Simulation summary

formula & case & theory & remark & result \\
\hline
otherwise H-covered Si(001)-2×1 & band of the symmetric Ge-H stretch of GeH3 bonded to Ge (one mode per cell) at the reacting site after the step Ge2H6(g) → Ge2H5* + H* (at the two atoms of one dimer (bare Si and bare Si)), 2.4 nm² cell & rev-vdW-DF2 & the product may have lower forms & ω_harm 2045 cm⁻¹ \\
Ge(111), with one H on each top Ge atom & etch step (*Ge)GeH2F → *GeH + GeHF(g) (GeHF leaving), 1.25 nm² cell & r²SCAN+rVV10 & - & r(Ge–H) (newly formed bond, product) 1.54 Å \\
the reactant complex of the gas-phase oxidative addition Rh(hfac)(CO) + HI → RhH(hfac)I(CO) & singlet; hfac: hexafluoroacetylacetonate & ωB97X-D3(BJ) & - & entropy relative to the separated reactants at 298 K and 1 bar -142.7 J/(mol K); net charge of the first reactant fragment from Hirshfeld population analysis -0.25 e \\
indium gallium oxide (amorphous, 1 In per 5 Ga) & O atom (bonded to 3 Ga at 1.95 to 2.00 Å), defect-free, melt-quenched sample 4 & HSE06 on r²SCAN geometries & such values missed their lab check; a learned potential made the glass & ¹⁷O quadrupolar coupling constant C_Q 4.10 MHz \\
a 3-atom Re cluster on monolayer MoSe2 & lowest form found, unreacted with the surface & rev-vdW-DF2 & the same calculation in r2SCAN+rVV10 missed its lab check; rests on an intact structure that is metastable against reacting with the surface & island binding energy per atom with respect to well-separated adatoms (> 0 if bound) 2.48 eV; detachment energy of one atom to an isolated adatom 3.96 eV; per-atom energy with the bulk metal as zero 4.21 eV; energy released per atom on forming the adsorbed cluster from free gas-phase atoms (positive if exothermic) 3.87 eV \\
pristine Ta(110) & surface Ta atom (bonded to 10 Ta, and to 2 Cl and Ta of the adsorbate; level with the adsorbate-free surface's top heavy atom) beside reacted TaCl5 (split into Cl3Ta (on Ta) and 2 × Cl (on Ta)), at a coverage of 0.81/nm² & r²SCAN+rVV10 & other products may be lower & d_min(Ta–Ta) 2.74 Å; largest bonded Ta–Ta distance 3.44 Å; smallest r(Ta–Cl) to the adsorbed species 2.63 Å; length of the longest tantalum–chlorine bond to the adsorbed species 2.66 Å; Ta–Ta(adsorbate) bond length 2.94 Å \\
gaseous FeBr2(CO) & name: dibromo(carbonyl)iron & binary-encounter-Bethe (BEB) theory on G0W0 levels//ωB97X-D3(BJ) & not checked against measurements & maximum total electron-impact ionization cross section 14.5 Å²; peak position of the electron-impact ionization cross section 74 eV \\
antipolar o-ZrO2 (Pbca) with 3.12% of cation sites occupied by Ba and 6.25% by Nb & zero stress, one Zr29Nb2BaO64 special quasirandom structure (SQS) & DFT (r2SCAN) & not checked against measurements & total energy difference with respect to the polar Pca2_1 polymorph -10.8 meV per formula unit \\
single Al adatom at an A-type step on Al(111) with Mg in every other edge site & - & transition-state theory on RPBE with r²SCAN+rVV10's prefactor & the same calculation in r2SCAN+rVV10 missed its lab check on barriers; the adatom is metastable, as it's lower once it enters or rearranges the surface; the added element's arrangement is assumed; the prefactor is assumed, and may be tenfold off & step-edge diffusion hop rate per path along the lower side of the step at 25 °C 6.3e+07 s⁻¹; step-edge diffusion hop rate per path along the lower side of the step at 100 °C 5.7e+08 s⁻¹; step-edge diffusion hop rate per path along the lower side of the step at 250 °C 7.1e+09 s⁻¹; step-edge diffusion hop rate per path along the lower side of the step at 400 °C 2.9e+10 s⁻¹ \\
an α-In2Se3-type monolayer of Al2Se3 & in a form with sixfold metals and the middle anion centred (AbCaB), on its own relaxed lattice & DFT (LDA) & not checked against measurements & energy difference ΔE with respect to the polar phase 56.21 meV per 5-atom cell \\
N diffusion into the stepped Mo(321) surface & N coverage 5.4 nm⁻² (3 per cell), least strongly bound atom, lowest-energy subsurface site at depth ≤ 2.15 Å → lowest-energy site at depth 2.15–4.3 Å, others stay on the surface & RPBE + harmonic transition-state theory on rescaled rev-vdW-DF2 geometries and vibrations & not checked against measurements & log10 k (k in s⁻¹) at 200 °C -3.5; log10 k (k in s⁻¹) at 300 °C -0.6; log10 k (k in s⁻¹) at 400 °C 1.4 \\
the reaction CHCHCHCHCHC* → CHCCHCHCHC* + H* on Al/Ru-terminated RuAl(110) & - & harmonic transition-state theory on RPBE//rev-vdW-DF2 & - & log10 kf(200 °C) in s⁻¹ 9.3; log10 kf(300 °C) in s⁻¹ 10.1; log10 kf(400 °C) in s⁻¹ 10.7; log10 of the site-normalized backward rate constant in s⁻¹ at unit coverages, 300 °C 2.8 \\